The etch step (*Si)2(*SiH)Si• + CHF3(g) → (*Si)2(*SiH)SiF + CHF2(g) (the dangling bond taking F from CHF3) on (100) silicon with a 2×1 dimer reconstruction and every dimer atom singly H-terminated (A_cell = 1.18 nm²) was studied in r2SCAN+rVV10 (remark: its k-points omit Γ, so the gap may be too wide), where its highest occupied level of the slab (before the step, relative to vacuum) equals -5.10 eV, its lowest unoccupied level of the slab (before the step, relative to vacuum) equals -3.97 eV and its highest occupied level of the slab (after the step, with any gaseous product gone, relative to vacuum) equals -5.44 eV.